Crystal	Symmetry	System	Functional	Remark	Result
Zn3Mo2O9	P21/m, no. 11	-	r²SCAN	-	highest polar longitudinal frequency 1005 cm-1
NaC2O2	P21/c, no. 14	-	r²SCAN	without LO-TO splitting	highest zone-center phonon frequency 1827 cm-1
ordered Hg0.5Zn0.5Te	P-4m2, no. 115	holes	r2SCAN with spin–orbit coupling	The undoped crystal's own electrons and holes change the coefficient by 10 μV/K or more up to 10¹⁸ per cm³ at 600 K and up to 10¹⁹ at 900 K, and the second set's often at heavier doping and lower temperature too. Those values, of which some even have their sign reversed, hang on the gap, and on giving electrons and holes the same relaxation time. r2SCAN usually makes a gap too narrow. HSE06 gives these bands a gap of 0.67 eV	highest power factor over relaxation time (with a coefficient of at least 100 microvolt per K, 300 K) 4.7 ×10¹⁰ W/(m K² s)
MnSbO4	Cmmm	at 300 K	r2SCAN+U	-	median speed (heat carriers along the worst direction) 2.2 km/s; median lifetime (heat carriers along the worst direction) 17 ps
LiBiPd2O4	P4/nmm, no. 129	holes	r2SCAN with spin–orbit coupling	The undoped crystal's own electrons and holes change the coefficient by 10 μV/K or more up to 10¹⁸ per cm³ at 600 K and up to 10¹⁹ at 900 K, and the second set's often at heavier doping and lower temperature too. Those values, of which some even have their sign reversed, hang on the gap, and on giving electrons and holes the same relaxation time. r2SCAN usually makes a gap too narrow. HSE06 gives these bands a gap of 1.66 eV	highest power factor over relaxation time (300 K) 3.8 ×10¹⁰ W/(m K² s); highest power factor over relaxation time (600 K) 10 ×10¹⁰ W/(m K² s); highest power factor over relaxation time (900 K) 18 ×10¹⁰ W/(m K² s)
Ti2VO5	C2/c	-	r2SCAN+U and PBEsol+U	-	static dielectric constant 35
yttrium tritelluride	Cmcm, no. 63	-	PBEsol with spin–orbit coupling	-	highest phonon energy 20 meV
CsNaSe	P4/nmm	-	r2SCAN+rVV10	-	formation energy -1.3 eV/atom
Th(NO3)2(OH)2·2H2O	C2/c, no. 15	-	r2SCAN+rVV10	without LO-TO splitting	highest zone-center phonon frequency 3656 cm-1
rhenium ditelluride	P-1, no. 2	-	r2SCAN+rVV10	-	formation energy -0.1 eV/atom
Li7SbO6	R3, no. 146	-	r²SCAN	-	largest longitudinal e 0.58 C/m²; largest longitudinal d 5.5 pC/N; largest shear d 10.2 pC/N; size of hydrostatic d 2.4 pC/N; largest longitudinal g 67.0 mV m/N; largest thickness coupling k2 2.5 %
Cs5GeAs3	Pnma, no. 62	absolute temperature 300 K	r2SCAN+rVV10	-	median free path (heat carriers) 9.5 nm; median speed (heat carriers) 1.2 km/s; median lifetime (heat carriers) 7.1 ps